DFT results

Cd₈SeS₃Te₄ [#6], at 1 GPa
functional: hybrid DFT (HSE06)
cell volume per atom: 30 Å³/atom

ZnAg₇ [#225]
functional: GFN1-xTB (tight binding)
cell volume per atom: 19 Å³/atom

Mg₂ScAl [#139]
functional: PET-OMat-S (machine-learned potential)
cell volume per atom: 21 Å³/atom

Sr₄AuHg₃ [#25]
functional: HSE12
cell volume per atom: 34 Å³/atom